First-principles data

GGA-PBEsol gives wolframite-type TaGaO4 (-1% [100] uniaxial strain) a theoretical min. direct gap of 3.647 eV.